First-principles data

Crystal	Space group	Case	Theory	Surface energy [J/m2]
WMn2B4(010) slab	Immm	4.6 Å film	PET-OMat-S (machine-learned potential)	3.06
InGaSb2(11-20) slab	P3m1	11.1 Å film	DFT-PBEsol	0.40